Calculated properties

Task: estimate the DFT-PBEsol result for Ni–Si vacancy pair in nickel disilicide (No. 225) (remark: not checked against measurements; which defect holds an off-stoichiometry is unsure).
Answer: complex binding energy for Si vacancy and Ni vacancy (energy cost of separating the pair) 0.08 eV

Q: What does r2SCAN+rVV10 give for Sn_Mo–H_ad complex in free-standing monolayer 2H-MoS2 (remark: not checked against measurements)?
A: The complex binding energy for neutral pair from neutral constituents (energy cost of separating the pair) is 1.58 eV.

Task: estimate the rev-vdW-DF2 result for Cl on N's site beside Cl on N's site in free-standing monolayer h-BN (remark: not checked against measurements).
Answer: complex binding energy for neutral pair from neutral constituents (energy cost of separating the pair) 1.47 eV